Calculated properties

## (101) surface of α-cristobalite SiO$_2$ with a single-silanol density of 4.9 nm⁻², etch step (*O)3GeF + HF(g) + H2O(g) → (*O)2GeF2 + *OH + H2O(g) (HF breaking the Ge-O back bond, with H2O as the proton's relay; Ge in place of the reacting Si atom), 1.63 nm² cell
r²SCAN+rVV10 results
remark: the saddle covers only a later part of the step
change in the cell's outward dipole (at the transition state, from the surface before the step): 0.09 e Å

## Si(111) with a monolayer of H (one on each outermost Si atom), etch step (*Si)SiI3 + HF(g) + H2O(g) → *SiH + H2O(g) + SiI3F(g) (HF breaking the last Si-Si back bond, with H2O as the proton's relay), 1.15 nm² cell
r²SCAN+rVV10 results
change in the cell's outward dipole (after the step, with any gaseous product gone, from the surface before the step): 0.14 e Å

## Ge(111) with a monolayer of H (one on each outermost Ge atom), etch step (*Ge)3GeH + HCl(g) → (*Ge)3GeCl + H2(g) (HCl replacing H), 1.25 nm² cell
r²SCAN+rVV10 results
change in the cell's outward dipole (at the transition state, from the surface before the step): -0.39 e Å
Hirshfeld charge of the reacting Ge atom (at the transition state): 0.16 e
Hirshfeld charge of the reacting Cl atom (at the transition state): -0.27 e
change in the cell's outward dipole (after the step, with any gaseous product gone, from the surface before the step): -0.21 e Å